Computed values

1. NaSnN [P63mc]: r²SCAN+rVV10 net spin moment 0.00 μ_B/atom